{"formula": "CoPd5", "sg": "C2/m", "xc": "MACE-MPA-0 (machine-learned potential)", "remark": "without LO-TO splitting", "ω_max(Γ) [1/cm]": 215}
{"formula": "InAu₈", "sg": "I4/mmm", "xc": "DFT-LDA", "heat of formation [eV/atom]": -0.07}